With r²SCAN, we obtain for Cu-site Zn in Ba2 Cu1 P1 Pd6 (R-3m, #166) (1 in every 4 substituted) a substitution energy E_sub of -0.69 eV.

With PET-OMat-S (machine-learned potential), we obtain for Ge-site Si in Al3 Ge2 Ni1 Y3 (P31m, #157) (1 in every 6 substituted) a substitution energy E_sub of 0.14 eV.

With r²SCAN, we obtain for Mg-site Cd (site 1 of 3) in Ga3 Mg3 Zr2 (Pmmm, #47) (1 in every 12 substituted) a substitution energy E_sub of -0.10 eV.

With r²SCAN, we obtain for O substituting for N (next to 4 Nb and 2 Zr) in ZrNbCN (Pmm2) (1 in 8) a substitution energy E_sub of -1.79 eV.